{"compound": "isolated neutral As–Xe atom pair", "system": "lowest-energy spin-unrestricted solution found", "method": "scalar-relativistic r2SCAN", "⟨S²⟩ at 2.2 Å": 0.76, "⟨S²⟩ at 2.4 Å": 0.76, "⟨S²⟩ at 2.6 Å": 3.75, "⟨S²⟩ at 2.8 Å": 3.75, "⟨S²⟩ at 3 Å": 3.75, "⟨S²⟩ at 3.25 Å": 3.75}
{"compound": "isolated neutral V–Rb atom pair", "system": "lowest-energy spin-unrestricted solution found", "method": "scalar-relativistic r2SCAN", "⟨S²⟩ at 0.25 Å": 0.00, "⟨S²⟩ at 0.3 Å": 2.01, "⟨S²⟩ at 0.35 Å": 2.01, "⟨S²⟩ at 0.4 Å": 2.01, "⟨S²⟩ at 0.45 Å": 2.04, "⟨S²⟩ at 0.5 Å": 2.04}
{"compound": "an isolated pair of neutral S and Ga atoms", "system": "lowest electronic state found, spin-unrestricted", "method": "scalar-relativistic r2SCAN", "⟨S²⟩ at 0.2 Å": 3.76, "⟨S²⟩ at 0.25 Å": 3.76, "⟨S²⟩ at 0.3 Å": 0.76, "⟨S²⟩ at 0.35 Å": 3.75, "⟨S²⟩ at 0.4 Å": 3.75, "⟨S²⟩ at 0.45 Å": 0.77}
{"compound": "isolated neutral Be–V atom pair", "system": "lowest-energy spin-unrestricted solution found", "method": "scalar-relativistic r2SCAN", "⟨S²⟩ at 0.3 Å": 0.75, "⟨S²⟩ at 0.35 Å": 0.75, "⟨S²⟩ at 0.4 Å": 0.75, "⟨S²⟩ at 0.45 Å": 0.75, "⟨S²⟩ at 0.5 Å": 0.75, "⟨S²⟩ at 0.6 Å": 0.75}